Compound, Symmetry, Case, Theory, Remark, Result
ordered PtSe₁.₆Te₀.₄, "P3̄m1, trigonal", -, HISS, -, electronic DOS in a window of about ±0.4 eV centered on the Fermi energy 0.187 states/eV per atom
Al₇Cu₂La₂Ca, "C2/m, monoclinic", "neutral Ca on the La site, 36-atom supercell", DFT (PBEsol), -, electronic DOS in a window of about ±0.4 eV centered on the Fermi energy 0.428 states/eV per atom
Ni₃RhY₄, "Pmm2, orthorhombic", "Pt incorporated on the Ni sublattice (site 1 of 3), 1 in every 12 substituted", HSE06 hybrid DFT, -, electronic DOS in a window of about ±0.4 eV centered on the Fermi energy 0.551 states/eV per atom
barium hexafluororhodate(IV), "R3̄m, rhombohedral", "Cl incorporated on the F sublattice, 1 in every 18 substituted", MVS, "doubtful: the cells may differ in a second way, such as a distortion that only some of them made, so their differences needn't come from the stated change", electronic DOS in a window of about ±0.4 eV centered on the Fermi energy 0.476 states/eV per atom; DOS spin polarization near E_F -88.15 %
rock-salt tin arsenide, "Fm3̄m, cubic", "neutral As monovacancy, 32-atom supercell", r2SCAN meta-GGA, -, electronic DOS in a window of about ±0.4 eV centered on the Fermi energy 0.388 states/eV per atom
GaTiSr₂O₆, "Fm3̄m, cubic", -, HSE06 hybrid DFT, -, electronic DOS in a window of about ±0.4 eV centered on the Fermi energy 0.437 states/eV per atom
Nb13Au3, Pmmm, -, r2SCAN meta-GGA, -, electronic DOS in a window of about ±0.4 eV centered on the Fermi energy 1.027 states/eV per atom
Zr₅Sb₃S, "P3̄1m, trigonal", "neutral Sb monovacancy, 54-atom supercell", OFR2, -, electronic DOS in a window of about ±0.4 eV centered on the Fermi energy 0.597 states/eV per atom
Ti6PtIn, Pm-3, "neutral In-on-Ti antisite, 32-atom cell", r2SCAN meta-GGA, -, electronic DOS in a window of about ±0.4 eV centered on the Fermi energy 1.075 states/eV per atom
AgPd₉Zr₂, "P4/mmm, tetragonal", "Zn incorporated on the Pd sublattice (site 3 of 4), 1 in every 18 substituted", DFT (PBEsol), -, electronic DOS in a window of about ±0.4 eV centered on the Fermi energy 0.417 states/eV per atom
Sc2Pt2Ga3Al, Cm, "neutral Sc-on-Pt antisite (next to 1 Al, 5 Ga and 3 Sc), 32-atom cell", r2SCAN meta-GGA, -, electronic DOS in a window of about ±0.4 eV centered on the Fermi energy 0.410 states/eV per atom
Ta4CoP, I422, "C substituting for P, 1 in 4", DFT-LDA, -, electronic DOS in a window of about ±0.4 eV centered on the Fermi energy 0.740 states/eV per atom
TaNi2Al2Ge, I4/mmm, -, HSE06 hybrid DFT, -, electronic DOS in a window of about ±0.4 eV centered on the Fermi energy 0.205 states/eV per atom
La6Sb3As2Te, C2/m, "neutral As vacancy, 36-atom cell", DFT-LDA, -, electronic DOS in a window of about ±0.4 eV centered on the Fermi energy 0.363 states/eV per atom
Cu₂SrO₃, "Cmmm, orthorhombic", "C incorporated on the O sublattice (6-fold site), doped with 8.33% carbon", HISS, doubtful: it relaxed to a cell whose proportions differ from the given one's by over 8%, electronic DOS in a window of about ±0.4 eV centered on the Fermi energy 0.155 states/eV per atom
NiPd₂CoFe₄, "I4/mmm, tetragonal", -, BEEF-vdW, -, electronic DOS in a window of about ±0.4 eV centered on the Fermi energy 0.842 states/eV per atom; DOS spin polarization near E_F -58.21 %; max. atomic spin moment m_s 2.751 μ_B
Hf₃Ge₂, "P4/mbm, tetragonal", "Ta incorporated on the Hf sublattice (6-fold site), doped with 8.33% tantalum", HSE06 hybrid DFT, -, electronic DOS in a window of about ±0.4 eV centered on the Fermi energy 0.431 states/eV per atom
PdPtLa₂P₂, "P6̄m2, hexagonal", -, r²SCAN+SOC, -, electronic DOS in a window of about ±0.4 eV centered on the Fermi energy 0.329 states/eV per atom
Al₃NiCoIrZr₃, "P3, trigonal", "neutral Ir on the Zr site, 27-atom supercell", r2SCAN meta-GGA, -, electronic DOS in a window of about ±0.4 eV centered on the Fermi energy 0.550 states/eV per atom
rock-salt scandium monosulfide, -, "Nb incorporated on the Sc sublattice, 1 in every 16 substituted", r²SCAN+rVV10, -, electronic DOS in a window of about ±0.4 eV centered on the Fermi energy 0.553 states/eV per atom
Ag2RhCl6, R-3, "neutral Rh-on-Ag antisite, 36-atom cell", HSE06+D3(BJ), -, electronic DOS in a window of about ±0.4 eV centered on the Fermi energy 0.457 states/eV per atom
manganese(II) nitride, "I4/mmm, tetragonal", "Ag incorporated on the Mn sublattice (5-fold site), 1 in every 24 substituted", r2SCAN meta-GGA, -, electronic DOS in a window of about ±0.4 eV centered on the Fermi energy 0.281 states/eV per atom; DOS spin polarization near E_F 2.28 %; net magnetic moment of the simulation cell (spin only) 4.937 μ_B; max. atomic spin moment m_s 3.721 μ_B
Y₆Ge₃Se₂Te, "C2/m, monoclinic", "neutral Y monovacancy (next to 3 Ge, 2 Se and 1 Te), 36-atom supercell", HSE06 hybrid DFT, -, electronic DOS in a window of about ±0.4 eV centered on the Fermi energy 0.231 states/eV per atom
Sr3Nb4O12, Im-3, -, DFT (PBEsol), -, electronic DOS in a window of about ±0.4 eV centered on the Fermi energy 0.170 states/eV per atom